Simulation summary

compound	symmetry	case	functional	remark	calculated energy band gap [eV]	measured
Hf$_2$NbO$_6$	P$\bar{3}$m1	ε$_{biax}$ = +1.5% in the (0001) plane	GGA-PBEsol	-	0.0	-
C$_2$Ge$_3$Si$_3$Sn$_2$	Imm2	-	GGA-PBE	-	0.0	-
Cr$_5$N$_6$Ta	P$\bar{6}$m2	ε$_{biax}$ = -3% in the (0001) plane	GGA-PBEsol	-	0.0	-
LiZnPO4	I-4	+2% uniaxial strain along [001]	HSE06@PBE	-	6.2	-
NbReS$_4$	-	two-dimensional crystal	HSE06@PBE	-	1.9	-
AgO$_4$PRb$_2$	P2$_1$/m	P = 6 GPa	PBE0@PBE	-	5.1	-
Rb$_2$S	Fm$\bar{3}$m	in the K$_2$S lattice	HSE	-	3.2	-
GeSi$_7$	Amm2	ε$_{biax}$ = -1% in the (100) plane	PBE0	doubtful: the step to a band edge, which was taken from another method's bands, may not hold here	1.7	-
SiSn	C2/c	+1% equibiaxial strain in (001), other strain components zero	revPBE	-	0.2	-
Al$_6$NbW	C2/m	P = 8 GPa	GGA-PBE	-	0.0	-
hexagonal La$_2$O$_3$	-	-	GW (G0W0@PBEsol)	-	5.4	band gap 6.0 eV (approximate)
CGaSnTa	P3m1	P = 1.5 GPa	GGA-PBEsol	-	0.0	-
CaGeF4	P4/nmm	-	HSE06@PBE	-	5.4	-
Ca$_2$H$_4$MgO$_{10}$Sb$_2$	P$\bar{1}$	in the Ca$_2$MgH$_4$P$_2$O$_{10}$ lattice	DFT-LDA	-	2.8	-
N$_3$Sc$_2$Y	C2/m	ε$_{biax}$ = +2% in the (100) plane	DFT-LDA	-	0.0	-
Mo$_2$S$_6$W	Cm	uniaxial ε_[010] = +1.5%, ε$_⊥$ = 0	GFN1-xTB (tight binding)	-	1.2	-